Simulation summary

## tetragonal NiRu$_{6}$Al in P4/mmm, tetragonal
DFT (PBEsol) results
remark: without LO-TO splitting
highest optical phonon frequency at Γ: 319 1/cm

## trigonal C$_{6}$H$_{16}$ClN in P31c, trigonal, pressurized to 0.5 GPa
CHGNet 0.3.0+D3(BJ) (machine-learned potential) results
remark: without LO-TO splitting
highest optical phonon frequency at Γ: 3010 1/cm

## rhombohedral Mo$_{2}$SnB in R3m, rhombohedral
PET-OMat-S (machine-learned potential) results
remark: without LO-TO splitting
highest optical phonon frequency at Γ: 624 1/cm

## tetragonal ordered MnIr$_{2}$In$_{0.5}$Al$_{0.5}$ in P4/mmm, tetragonal
DFT (PBEsol) results
remark: without LO-TO splitting
highest optical phonon frequency at Γ: 339 1/cm

## tetragonal CaAuZn$_{2}$Ge in I4mm, tetragonal
HSE06 hybrid DFT results
remark: without LO-TO splitting
highest optical phonon frequency at Γ: 217 1/cm

## monoclinic Cu$_{3}$PSSe$_{3}$ in Cm, monoclinic
DFT (PBEsol) results
remark: without LO-TO splitting
highest optical phonon frequency at Γ: 402 1/cm

## orthorhombic Nb$_{2}$Se$_{5}$ in Pmma, orthorhombic
MACE-MPA-0 (machine-learned potential) results
remark: without LO-TO splitting
highest optical phonon frequency at Γ: 197 1/cm

## tetragonal yttrium orthotantalate (YTaO$_{4}$) in P$\bar{4}$m2, tetragonal
DFT (PBEsol) results
remark: without LO-TO splitting
highest optical phonon frequency at Γ: 664 1/cm
lab value: YTaO4 (M fergusonite (monoclinic)): highest zone-centre phonon = 825 cm⁻¹ (Raman-active modes only, Raman spectroscopy)

## tetragonal Rb$_{2}$CuAuI$_{6}$ in I4/mmm, tetragonal
DFT (PBEsol) results
remark: without LO-TO splitting
highest optical phonon frequency at Γ: 253 1/cm

## monoclinic Co$_{4}$PdPt in Cm, monoclinic
MACE-MPA-0 (machine-learned potential) results
remark: without LO-TO splitting
highest optical phonon frequency at Γ: 238 1/cm

## LiScBi2O6 in R3
DFT (PBEsol) results
remark: without LO-TO splitting
highest optical phonon frequency at Γ: 548 1/cm

## cubic Co$_{2}$CuSn in Fm$\bar{3}$m, cubic
DFT-LDA results
remark: without LO-TO splitting
highest optical phonon frequency at Γ: 256 1/cm

## trigonal CsSnSbBr$_{6}$ in P312, trigonal
DFT (PBEsol) results
remark: without LO-TO splitting
highest optical phonon frequency at Γ: 172 1/cm

## triclinic C$_{8}$H$_{12}$O$_{4}$ in P$\bar{1}$, triclinic
PET-OMat-S+D3(BJ) (machine-learned potential) results
remark: without LO-TO splitting
highest optical phonon frequency at Γ: 3512 1/cm

## C10H24Cu2N4O8 in P-1, at 2 GPa
PET-OMat-S+D3(BJ) (machine-learned potential) results
remark: not the ground state; without LO-TO splitting
highest optical phonon frequency at Γ: 3123 1/cm

## orthorhombic PtRh$_{3}$Al in Imm2, orthorhombic
DFT (PBEsol) results
remark: without LO-TO splitting
highest optical phonon frequency at Γ: 274 1/cm

## tetragonal La$_{4}$AsTe$_{7}$ in P$\bar{4}$m2, tetragonal
DFT (PBEsol) results
remark: without LO-TO splitting
highest optical phonon frequency at Γ: 163 1/cm

## monoclinic CuNbSe$_{3}$ in C2/m, monoclinic
MACE-MPA-0 (machine-learned potential) results
remark: without LO-TO splitting
highest optical phonon frequency at Γ: 257 1/cm

## Cd3Be2STe4 in Cm
PET-OMAD-S (machine-learned potential) results
remark: without LO-TO splitting
highest optical phonon frequency at Γ: 540 1/cm

## trigonal AgLi$_{2}$IrH$_{6}$ in P$\bar{3}$m1, trigonal
SevenNet-0 (machine-learned potential) results
remark: without LO-TO splitting
highest optical phonon frequency at Γ: 2114 1/cm

## orthorhombic WCoGe in Pnma, orthorhombic
PET-OMat-S (machine-learned potential) results
remark: without LO-TO splitting
highest optical phonon frequency at Γ: 313 1/cm

## orthorhombic CaPdAu in Imma, orthorhombic
SevenNet-0 (machine-learned potential) results
remark: without LO-TO splitting
highest optical phonon frequency at Γ: 202 1/cm

## tetragonal TiRu$_{4}$Ge$_{3}$ in I4/mmm, tetragonal
DFT (PBEsol) results
remark: without LO-TO splitting
highest optical phonon frequency at Γ: 314 1/cm

## cubic TaIr in Pm$\bar{3}$m, cubic
DFT (PBEsol) results
remark: without LO-TO splitting
highest optical phonon frequency at Γ: 73 1/cm